First-principles data

- α-cristobalite SiO2(101) with 4.9 single silanols per nm², band of the O-H stretch of hydrogen-bonded OH bonded to Si (one mode per cell) at the reacting site after the step O-HfCl3* + MeOH → O-HfCl2(OMe)* + HCl (earlier: HfCl4 binds at O-H and loses Cl as HCl), 1.6 nm² cell: DFT-PBEsol (remark: not checked against measurements; the product may have lower forms; rough, from few k-points) infrared intensity per cell, sum of the two in-plane polarizations 1400 km/mol